First-principles data

DFT-LDA predicts that a (001) slab of neptunium monoarsenide (NpAs) in No. 225 (slab thickness = 14.3 Å) has a WF of 3.89 eV. r2SCAN meta-GGA gives the (100) surface of HfPd2Cu in Pmmn (4.5 Å film) a WF of 4.54 eV. DFT-LDA gives the (001) surface of Ni8Al in I4/mmm (7.0 Å film) a WF of 4.82 eV. DFT (PBEsol) gives a Mg$_{4}$AlSn(101) slab in No. 123 (slab thickness = 3.9 Å) a WF of 3.72 eV. HSE03 predicts that a TiNb$_{2}$Mo$_{3}$(110) slab in No. 123 (slab thickness = 9.0 Å) has a WF of 4.56 eV. r2SCAN meta-GGA gives a ScTi$_{2}$Ga$_{4}$(101) slab in No. 139 (slab thickness = 12.5 Å) a WF of 4.53 eV. DFT (PBEsol) gives the (0001) surface of Sc2Ni6Si in P-3m1 (21.2 Å film) a WF of 4.73 eV. r2SCAN meta-GGA gives the (010) surface of BaPtZn3 in Cmc21 (6.0 Å film) a WF of 2.70 eV.